Simulation summary

With MACE-MPA-0 (machine-learned potential), we obtain for Y₂NiPdAs₂ [Pmc2₁, #26] a ΔEf of -1.12 eV/atom.